Computed values

crystal & symmetry & theory & largest long-lived d-shell local moment in the paramagnetic state [μ_B] & maximum instantaneous local moment of a d shell [μ_B] \\
\hline
PdS & P4$_2$/mmc & PBEsol+DMFT & 0.005 & 0.842 \\